compound; space group; method; remark; electron effective mass m* [m_0]
HfSi2C3; P3m1; DFT-r2SCAN; doubtful; 0.70
ScAsSe3; P2_1/m; DFT-PBEsol; doubtful; 0.59
ZrKCs2OH5; I4mm; DFT-r2SCAN; -; 0.87
CsRbOsO4; I-4; DFT-r2SCAN; -; 3.29